Simulation summary

compound; space group; system; method; result
tetragonal lanthanum iron germanide (LaFeGe₃); I4mm; -2.25% biaxial strain in the (001) plane; SevenNet-0 (machine-learned potential); minimum optical phonon frequency ω_min at the Γ point (imaginary modes negative) 83.71 cm⁻¹
monoclinic indium gallium aluminum phosphide (In₂GaAlP₄); Cm; -3.6% biaxial strain in the (100) plane, other dimensions held; DFT-r2SCAN; "average distance from each atom to its closest neighbor 2.361 Å; minimum distance from In to its nearest neighbors 2.453 Å; maximum first-shell bond length around indium 2.510 Å"